First-principles data

Q: What does LDA give for Cd3Hg2S2Te3 [Imm2]?
A: The ΔE_f is -0.35 eV/atom.